Task: estimate the DFT (PBEsol) result for CsLaCdTe3 (Cmcm, #63) (element: Cs).
Answer: minimum PBEsol frequency across phonons at cell-doubling wavevectors and optical phonons at the Brillouin-zone center 6 cm⁻¹

Q: What does DFT (PBEsol) give for BaCoRuAs2 (I-4m2)?
A: The lowest principal resistivity ρ_min at 300 K (phonon scattering only) is 33.51 micro-ohm cm, the electrical resistivity anisotropy ratio (max/min) is 1.72, the phonon-limited electrical resistivity at 77 K from the Ziman formula is 6.80 micro-ohm cm, the phonon-limited TCR at 300 K is 0.36 % per K, the Drude scattering time τ at 300 K is 11.9 fs and the Drude plasma frequency ωp from PBEsol is 3.25 eV.

Q: What does DFT (r2SCAN) give for NbNiB2 (Pnma, #62)?
A: The enthalpy of formation is -0.67 eV per atom.

Q: What does DFT (r2SCAN) give for YS2 (P4/nmm)?
A: The calculated density is 4.29 g/cm3, the signed distance to the hull of all other phases (positive above) is 88 meV per atom, the E_coh is 5.26 eV per atom and the electronic density of states at the Fermi level N(EF) is 0.13 per eV per atom.
Experimentally, YS2 (phase not stated) has a density of 4.35 g/cm³ (x-ray).

Task: estimate the r²SCAN+rVV10 result for Chevrel phase InMo6S8.
Answer: solar absorptance αs (flat surface) 57 %, plasmonic figure of merit −ε′/ε″ at 633 nm 0.00, R(633 nm) 45 %, T_vis (daylight, 10 nm thick film) 31 %, polarised reflectance contrast ΔR at 633 nm 12 points and ratio of the second-largest to the largest principal plasma energy 0.70

Task: estimate the DFT (r2SCAN) result for K2LiAsF6 (Fm-3m, #225).
Answer: calculated density 3.33 g/cm3, signed distance to the hull of all other phases (positive above) 76 meV per atom and E_coh 3.86 eV per atom

Task: estimate the DFT (r2SCAN) result for CaZnNI (P6_3mc, #186).
Answer: total magnetic moment per atom 0.00 Bohr magnetons per atom

Task: estimate the linear response in PBEsol result for Sr2AgAu (Amm2, #38).
Answer: λep 0.22